First-principles data

HSE06 hybrid DFT predicts that ScHf3Ti2 [Amm2] has a density of states within about 0.4 eV of the Fermi level of 0.588 states/eV per atom, a shear modulus (Hill average) of 64.25 GPa, a Young's modulus (Hill average) of 159.2 GPa, a highest zone-centre vibration of the computed cell of 248.1 cm⁻¹, an energy of mixing from ScTi5 and ScHf5 in the P-62m structure of 39.56 meV/atom and a Poisson's ratio (Hill average) of 0.239.
HSEsol predicts that Ta4Cu3 [P6/mmm] has a density of states within about 0.4 eV of the Fermi level of 0.585 states/eV per atom.
SG4 predicts that Hf2ZrPt3Ni3Zn3 [Imm2] has a density of states within about 0.4 eV of the Fermi level of 0.609 states/eV per atom.
r2SCAN meta-GGA predicts that V2Ni5Pd [I4/mmm] has a density of states within about 0.4 eV of the Fermi level of 0.936 states/eV per atom, a spin polarisation near the Fermi level of 77.68 %, a highest zone-centre vibration of the computed cell of 296.6 cm⁻¹, a largest spin moment on one atom of 1.237 μB and an energy of mixing from VPd3 and VNi3 in the Pm-3m structure of 44.89 meV/atom.
DFT (PBEsol) predicts that YFe2SiGe [I4mm] has a density of states within about 0.4 eV of the Fermi level of 0.974 states/eV per atom, a highest zone-centre vibration of the computed cell of 432.4 cm⁻¹ and an energy of mixing from YFe2Ge2 and YFe2Si2 in the I4/mmm structure of -2.509 meV/atom.
HISS gives Ta3Ru [P4/mmm] a density of states within about 0.4 eV of the Fermi level of 0.323 states/eV per atom.
r2SCAN+SOC gives Ba9Te2Se [C2/m] a density of states within about 0.4 eV of the Fermi level of 1.226 states/eV per atom.
r2SCAN+D3(BJ) predicts that IrSnSe4 [P-1] has a density of states within about 0.4 eV of the Fermi level of 0.593 states/eV per atom.
PBEsol+D3(BJ) predicts that LaAgMg5 [P4/mmm] has a density of states within about 0.4 eV of the Fermi level of 0.726 states/eV per atom.
AM05 predicts that CdSnGe2As4 [I-4] has a density of states within about 0.4 eV of the Fermi level of 0.463 states/eV per atom.
r2SCAN meta-GGA predicts that ZrPd2Au [Fmmm] has a density of states within about 0.4 eV of the Fermi level of 0.321 states/eV per atom.
DFT-LDA predicts that HfGeS [P4/nmm] (remark: doubtful) has a density of states within about 0.4 eV of the Fermi level of 0.122 states/eV per atom.